Simulation summary

r2SCAN predicts that H_i in monoclinic zirconia (charge state +1, C1 symmetry) has a H-O bond distance at the defect site of 0.978 Å, a H...O separation between the hydrogen of the defect and the closest acceptor it points towards of 1.952 Å and a net spin magnetic moment of 0 Bohr magnetons.
PBEsol at r²SCAN's lattice predicts that the (H_i + V_Zr) complex in monoclinic HfZrO4 (HZO) [Pc] (polar orthorhombic polymorph, Hf/Zr ordered in alternate (001) layers, net charge -3, local symmetry C1) has a H-O bond distance at the defect site of 0.979 Å and a H...O separation between the hydrogen of the defect and the closest acceptor it points towards of 2.277 Å.
PBEsol at r²SCAN's lattice gives the (H_i + In_Ga) complex in beta-gallium oxide [C2/m] (charge state +1, 6-fold coordinated Ga site, C1 symmetry) a H–O bond length at the defect (80-site supercell, single k-point) of 1.032 Å and a H···O separation between the defect's hydrogen atom and the nearest acceptor it points towards in the 80-site cell with a single k-point of 1.617 Å.
r2SCAN predicts that the (H_i + Ca_Al) complex in α-alumina (charge state +1, C1 symmetry) has a H-O bond distance at the defect site of 0.994 Å, a H...O separation between the hydrogen of the defect and the closest acceptor it points towards of 1.745 Å and a net spin magnetic moment of 1 Bohr magnetons.